Task: estimate the DFT (r2SCAN) result for MnFeGe in Pmmn, orthorhombic (at 8 GPa).
Answer: distance from Mn to its farthest first-shell neighbor 3.122 Å and relative volume change -5.241 %

Task: estimate the rev-vdW-DF2 result for Hf2SnS5Te in P3m1, trigonal.
Answer: formation energy per atom -1.16 eV per atom